1. Sc$_2$NiPtSb$_2$ (Pm): HSE06 theoretical bandgap energy 0.33 eV